tetragonal (P42/nmc) HfO2 with Al on 12.5% of the cation sites and compensating vacancies on 3.12% of the O sites, with the dopants clustered on neighbouring sites, Hf$_{28}$Al$_4$O$_{62}$ periodic cell, no epitaxial constraint, relaxed lattice by r2SCAN (remark: the same calculation in r2SCAN+rVV10 missed its lab check; the tetragonal cell is distorted, and is tetragonal only on average) => E − E_Pca2_1 -1.7 meV per formula unit